Crystal; Space group; System; Theory; Remark; Result
the gas-phase abstraction Rh(cod)Cp + F → Rh(cyclo[CH2CH2CHCHCH2CHCHCH])Cp + HF; -; cod: 1,5-cyclooctadiene; ωB97X-D3(BJ); -; "S(products) − S(reactants) at 298 K and 1 bar 26.0 J/(mol K); ZPE contribution to the enthalpy of reaction -13.1 kJ/mol"
a bilayer of boron phosphide on WSSe (S-W-Se from the bottom) in AbA Ca stacking; -; sites lettered from the bottom, anions in capitals, strained to a common lattice; optB86b-vdW; not checked against measurements; "out-of-plane potential difference (top minus bottom, in vacuum) 838.0 mV; rigid-layer compressional mode frequency 50.0 cm^-1"
β2 phase of the otherwise clean InAs(001)-(2×4) surface; -; reaction Cl* → Cl(g) (desorption of a radical) at a surface In atom at the trench's edge, a neighbouring As bears nothing, 2.96 nm² cell; rev-vdW-DF2//r2SCAN+rVV10; not checked against measurements; energy change on desorption 2.67 eV
first transition state in the aqueous cleavage of the Si-H bond of SiH(SiH3)2-H (a cluster model of silicon) by HF; -; "6 further explicit waters, etchant at 1 mol/L, associative path; at this point: Si-F forms and 2 H transfers"; B3LYP-D4/C-PCM; -; "Si–H distance to the leaving group 1.543 Å; absolute value of the imaginary frequency 82 cm^-1; Si-F distance (forming bond) 2.206 Å; angle between the forming bond and the leaving-group bond 178 degrees"
amorphous In-Ga-O with In:Ga = 1:2; -; "In atom (bonded to 5 O; 3.19 Å from the defect) at an O vacancy holding one H (charge +1; as H on metal; the missing O was bonded to 1 In and 2 Ga; nearest metals Ga at 1.7 Å, In at 2.2 Å, Ga at 2.4 Å, In at 3.2 Å and Ga at 3.6 Å)"; LAK on r2SCAN geometries; "such values missed their lab check, which had only other elements; a learned potential made the glass"; ¹¹⁵In C_Q -298 MHz
one Ag atom adsorbed on the Cu(110) slab with an applied equibiaxial tensile strain of 1.5%; -; -; r2SCAN+rVV10; -; "minimum adatom–Cu distance in the ground-state adsorption geometry 2.53 Å; height above the topmost atom of the clean surface at the most stable adsorption site 1.37 Å; net atomic charge from Bader analysis at the most stable site -0.07 e; abs(m_s) of the adatom from Hirshfeld partitioning, lowest-energy adsorption site 0.00 Bohr magnetons"
hydroxylated wurtzite ZnO(0001), with 5.6 bridging OH per nm²; -; C atom (bonded to 2 H, C and S) of intact adsorbed EtSH, coverage 0.92 per nm²; r2SCAN ΔSCF on r2SCAN+rVV10 geometries; "not checked against measurements; the slab has an unscreened polarization field; at best metastable, as a reacted form is lower; a bond of the surface opens"; "C 1s chemical shift relative to C bonded to 2 H, C and S in gas-phase ethyl mercaptan -2.12 eV; initial-state part of the C 1s shift (relative to C bonded to 2 H, C and S in gaseous EtSH) -0.64 eV; final-state (screening) part of the C 1s shift (relative to C bonded to 2 H, C and S in gaseous EtSH) -1.48 eV"
bare Pd(111) following chlorine adsorption, 1.3 × 10¹⁴ cm⁻² Cl added; -; 0.79 nm² cell; rev-vdW-DF2//r2SCAN+rVV10; "its electronic state is in doubt; r2SCAN+rVV10 missed its lab check on level shifts; r2SCAN+rVV10's magnetism here may be an artefact"; "E_vac − E_F 5.55 eV; work function change upon surface modification 0.05 eV"
monoclinic Ga2O3; -; nearest-neighbor Ti_Ga–Ge_Ga pair, charge +1, spin 1/2, on the Ga site with 4 O at a mean 1.84 Å and the Ga site with 6 O at a mean 2.00 Å, about C1 symmetry, nucleus: Ga with 4 O at 1.82 to 1.88 Å, 3.32 Å from the atom with the most spin; DD-PBE0 on HSE06 geometries; -; "e²qQ/h for ⁶⁹Ga 24.5 MHz; site spin magnetisation (Voronoi-cell integration) 0.003 electrons"
amorphous In-Zn-O with In:Zn = 2:1; -; "O atom (bonded to 3 In and 2 Zn; to 2 In and 2 Zn without the defect; 3.51 Å from the defect) at an O vacancy (charge +2; the missing O was bonded to 3 In and 1 Zn; nearest metals In at 2.3 Å, Zn at 2.4 Å, In at 2.7 Å, In at 2.8 Å and In at 3.0 Å)"; LAK on r2SCAN geometries; "such values missed their lab check; a learned potential made the glass; includes a lasting rearrangement of the glass; the sign means little, as η is near 1"; nuclear quadrupole coupling constant C_Q of ¹⁷O 2.72 MHz
the reactant complex of the gas-phase abstraction Ta((CH3)3CN)(N(CH3)2)3 + CH3 → Ta((CH3)3CN)(CH3NCH2)(N(CH3)2)2 + CH4; -; doublet; ωB97X-D3(BJ); -; "d(C–H) for the bond broken by the reaction 1.11 Å; MBO of the C–H bond that breaks in the reaction 0.95; d(C–H) for the bond formed by the reaction 2.96 Å; Mayer bond order (MBO) of the C–H bond created during the reaction 0.00"
Ga7AlAs8; F-43m; Nb on Al's site, an ordered alloy; r2SCAN with HSE06 band edges; -; lowest charge state that is stable 0.00 e
chd* → cyclo[CH2CHCHCHCHCH]* + H* on Ir(111) at a CH2CHCH2 precoverage of 2.9 nm⁻²; -; 1.03 nm² cell, chd: 1,3-cyclohexadiene; harmonic transition-state theory on r2SCAN+rVV10//rev-vdW-DF2; "the same calculation in rev-vdW-DF2 missed its lab check on clean surfaces' barriers; the layer rearranges into a higher form than its reference, and a lower one may exist; may be too fast, as any rise to the separated fragments isn't counted"; "log10(k_f/s⁻¹) at 200 °C 8.3; log10(k_f/s⁻¹) at 300 °C 9.1; log10(k_f/s⁻¹) at 400 °C 9.7"
wurtzite AlN; -; nearest-neighbor Zr_Al–S_N pair, charge 0, spin 1, about C3v symmetry, nucleus: Al with 4 N at 1.87 to 1.96 Å, 2.76 Å from the atom with the most spin, mean of 3 alike; PBEsol on HSE06 geometries; the isotropic part lacks core polarization; "isotropic hyperfine parameter a for ²⁷Al 5.30 MHz; ²⁷Al dipolar hyperfine coupling b (A_∥ = a_iso + 2b) 0.69 MHz"
short-circuited Mo(110)/ZrO2(001)/Mo(110) capacitor with a polar Pca2_1 film; -; 8 cation planes thick, bcc Mo strained to fit the film, abrupt single-domain model, polarization counted from cubic fluorite, with 1/2 O added and 1/2 H added for each outermost cation at its top interface, polarized away from the top interface; HSE06 band edges on the r2SCAN+rVV10 line-up; this method missed its lab check; "electron barrier Φ_e at the interface with negative bound polarization charge 1.66 eV; electron barrier Φ_e at the interface with positive bound polarization charge 1.79 eV; φ_Bp at the interface where P points from the electrode into the film 3.88 eV; hole barrier height for polarization directed toward the interface 3.75 eV"
reaction HI* → H* + I* on Rh(111) precovered with 1.9 acac per nm²; -; 1.57 nm² cell, acac: acetylacetonate; harmonic transition-state theory on rev-vdW-DF2; "this method missed its lab check on clean surfaces' barriers; any barrier to entering the layer is left out; the saddle is mainly another motion than the bond's breaking"; common logarithm of the reaction probability per surface collision from the gas phase at 300 °C, layer blocking not included 0.0
amorphous Ga-Zn-O with Ga:Zn = 1:2; -; "Ga atom (bonded to 4 O; 3.74 Å from the defect) at an O vacancy (charge 0; the missing O was bonded to 1 Ga and 3 Zn; nearest metals Ga at 1.4 Å, Zn at 2.0 Å, Zn at 2.4 Å, Zn at 2.5 Å and Ga at 3.4 Å)"; r2SCAN meta-GGA; "not checked against measurements; a learned potential made the glass; includes a lasting rearrangement of the glass; with the core hole its sign may differ"; "initial-state Ga 1s core-level shift (CLS) from the mean Ga binding energy in the defect-free film 0.12 eV; initial-state Ga 1s core-level shift (CLS) from the same atom's binding energy in the pristine structure -0.17 eV"
gaseous MoCl4(PMe3); -; name: tetrachloro(trimethylphosphine)molybdenum; G0W0@ωB97X-D3(BJ)//ωB97X-D3(BJ); not checked against measurements; "binding energy of occupied level 19 counted down from the HOMO, degenerate levels counted once 23.4 eV; binding energy of occupied level 20 counted down from the HOMO, degenerate levels counted once 24.4 eV; binding energy of occupied level 21 counted down from the HOMO, degenerate levels counted once 24.9 eV; binding energy of occupied level 22 counted down from the HOMO, degenerate levels counted once 25.2 eV"
amorphous In-Ga-O with In:Ga = 3:1; -; Ga atom (bonded to 4 O at 1.81 to 1.93 Å), defect-free, quenched sample 5; HSE06 on r2SCAN geometries; "such values missed their lab check; a learned potential made the glass; the sign means little, as η is near 1"; ⁷¹Ga quadrupolar coupling constant C_Q 18.3 MHz
Pt; Fm-3m; Pt-site Y impurity at the 60° dislocation (b = 1/2⟨110⟩), Burgers vector 1/2⟨110⟩, line along ⟨110⟩, glide plane (111), one defect per 8.3 Å of line; DFT (PBEsol); the same calculation in r2SCAN missed its lab check in other metals; E_b to the dislocation, positive if attractive 0.80 eV
added La atom in a-Zr2Al2O7; -; charge +3, mean over cells; r2SCAN meta-GGA; a learned potential made the glass; "Bader atomic charge of La at the TS of the hop 2.13 e; total magnetization at the diffusion saddle point 0.0 Bohr magnetons; shortest interatomic distance to La at the migration transition state 2.27 Å; strain energy of the glass at the transition state of migration 9.43 eV"
amorphous SiO2 bearing 4.1 OH groups per square nanometer; -; "C atom (in a molecule with no bond to the surface; bonded to 3 H and N) of intact adsorbed HNEtMe, coverage 0.69 per nm²"; PBEsol ΔSCF on r2SCAN+rVV10 geometries; "not checked against measurements; one small patch, and a learned potential made the glass; the surface is metastable, as it has a lower form; at best metastable, as a reacted form is lower"; core-level C 1s binding-energy shift (relative to C bonded to 3 H and N in gaseous HNEtMe) 0.04 eV
exchange reaction Pt(CH3)F5(g) + Al(CH3)3(g) → Pt(CH3)2F4(g) + Al(CH3)2F(g); -; -; ωB97M-V//ωB97X-D3(BJ); "not checked against measurements; a species has a lower, rearranged form; a lower saddle may exist; strong spin-orbit coupling is left out; a species is a high-lying triplet, not what would really form"; TS enthalpy relative to isolated reactants (triplet surface, T = 298 K) -321.6 kJ/mol
vacuum-separated ZrO2 (100) slab containing 4 cation planes and constructed from the antipolar orthorhombic structure (space group Pbca); -; indexed on a 10.1 × 5.3 × 5.1 Å cell, bare; LDA on r2SCAN+rVV10 geometries; "not checked against measurements; it may have no barrier to the lower form; only metastable"; "surface energy γ (mean of both faces) 1.9 J/m²; E − E(bulk monoclinic P21/c) 837.3 meV per cation; abs. face-to-face vacuum-level offset 0.00 eV"